Calculated properties

AlHCl2 on the (111) surface of nickel | r²SCAN+rVV10//rev-vdW-DF2 (remark: the same calculation in rev-vdW-DF2 missed its lab check; some starts fell apart, so it may be short-lived) | adsorption energy (negative if bound): -2.13 eV | formation energy (against Al(s), HCl(g) and H2(g)): -3.81 eV